Compound, Case, Functional, Remark, "ΔEB(Zn 1s, initial state) with respect to the pristine-film Zn average [eV]", Defect-induced initial-state shift in the Zn 1s binding energy of the same atom [eV]
amorphous Ga-Zn oxide (Ga:Zn = 1:5), "Zn atom (bonded to 4 O; 3.24 Å from the defect) at an O vacancy holding one H (charge +1; as H on metal; the missing O was bonded to 1 Ga and 2 Zn; nearest metals Zn at 1.7 Å, Zn at 1.9 Å, Ga at 2.4 Å, Zn at 2.8 Å and Zn at 2.8 Å)", DFT (r2SCAN), "not checked against measurements; a learned potential made the glass; without the cell's charged background, about 0.2 eV higher per unit of positive charge; with the core hole its sign may differ", 0.11, 0.04
amorphous Ga-Zn-O with Ga:Zn = 1:1, "Zn atom (bonded to 3 O and 1 H; to 4 O without the defect; 1.83 Å from the defect) at an O vacancy holding one H (charge +1; as H on metal; the missing O was bonded to 1 Ga and 3 Zn; nearest metals Zn at 1.9 Å, Zn at 1.9 Å, Ga at 2.0 Å, Zn at 2.4 Å and Zn at 3.7 Å)", DFT (r2SCAN), "not checked against measurements; a learned potential made the glass; without the cell's charged background, about 0.2 eV higher per unit of positive charge; with the core hole its sign may differ", 0.92, 0.94
amorphous In-Zn oxide (In:Zn = 1:5), "Zn atom (bonded to 4 O; 3.47 Å from the defect) at interstitial H (charge -1; as H on metal; nearest metals Zn at 1.6 Å, Zn at 1.6 Å, Zn at 2.6 Å, Zn at 2.7 Å and Zn at 2.9 Å)", DFT (r2SCAN), "not checked against measurements; a learned potential made the glass; the structure isn't a minimum in HSE06; usually not the lowest form at this charge; includes a lasting rearrangement of the glass; without the cell's charged background, about 0.2 eV higher per unit of positive charge; with the core hole its sign may differ", 0.07, -0.01
amorphous Ga-Zn-O with Ga:Zn = 1:2, "Zn atom (bonded to 4 O; 3.75 Å from the defect) at an O vacancy holding one H (charge +1; as H on metal; the missing O was bonded to 1 Ga and 2 Zn; nearest metals Ga at 1.7 Å, Zn at 1.9 Å, Zn at 3.3 Å, Zn at 3.3 Å and Ga at 3.3 Å)", DFT (r2SCAN), "not checked against measurements; a learned potential made the glass; without the cell's charged background, about 0.2 eV higher per unit of positive charge; with the core hole its sign may differ", 0.11, 0.03
"amorphous mixed oxide of indium, gallium and zinc in the atomic proportions 1:1:4", "Zn atom (bonded to 4 O; 3.01 Å from the defect) at interstitial H (charge -1; as H on metal; nearest metals Zn at 1.6 Å, Zn at 1.7 Å, In at 2.9 Å, In at 2.9 Å and Zn at 3.0 Å)", DFT (r2SCAN), "not checked against measurements; a learned potential made the glass; usually not the lowest form at this charge; without the cell's charged background, about 0.2 eV higher per unit of positive charge; with the core hole its sign may differ", 0.23, 0.01
amorphous Ga-Zn oxide (Ga:Zn = 2:1), "Zn atom (bonded to 3 O and 1 H; to 4 O without the defect; 1.71 Å from the defect) at an O vacancy holding one H (charge +1; as H on metal; the missing O was bonded to 2 Ga and 1 Zn; nearest metals Ga at 1.7 Å, Zn at 1.8 Å, Ga at 3.0 Å, Zn at 3.3 Å and Ga at 3.5 Å)", DFT (r2SCAN), "not checked against measurements; a learned potential made the glass; without the cell's charged background, about 0.2 eV higher per unit of positive charge; with the core hole its sign may differ", 0.27, 0.73